1. ZrHf2S4Se2 (space group P3m1), -1% biaxial strain in the (0001) plane: PBE0 theoretical lowest direct bandgap 2.683 eV
2. beryllium sulphate (space group I-4, No. 82), under 8 GPa: HSE06@PBE theoretical lowest direct bandgap 9.997 eV